First-principles data

| formula | case | method | remark | mean reaction energy (from zero up to this coverage) [eV] |
|---|---|---|---|---|
| initially clean α-MoO<sub>3</sub>(010) slab in which 3.1 oxygen atoms per nm² have each been exchanged for 2 F | reaction O(surface) + F2(g) → 2 F(surface) + 1/2 O2(g), 1.29 nm² supercell | HSE06//r²SCAN+rVV10 | not checked against measurements; a rebuilt layer, which a real surface needn't reach; the slab may be too thin | -3.49 |
| initially bare Mo(100), after adsorbing 15.2 Cl per nm² | reaction Cl(g) → Cl(surface), 0.79 nm² cell | r²SCAN+rVV10 | this method missed its lab check; a rebuilt layer, which a real surface needn't reach; r2SCAN+rVV10's magnetism here may be an artefact | -3.70 |
| OH-covered anatase TiO<sub>2</sub>(001) with 4.7 nm⁻² on-top OH, after one-for-one Br-for-OH exchange of 0.8 OH nm⁻² | reaction OH(surface) + 1/2 Br2(g) → Br(surface) + 1/2 O2(g) + 1/2 H2(g), 1.28 nm² supercell | HSE06//r²SCAN+rVV10 | not checked against measurements; a rebuilt layer, which a real surface needn't reach | 2.00 |
| Si(111), with one H on each top Si atom, after replacing 0.9 H per nm² by Cl | reaction H(surface) + 1/2 Cl2(g) → Cl(surface) + 1/2 H2(g), 1.15 nm² cell | r²SCAN+rVV10 | this method missed its lab check on metals | -1.84 |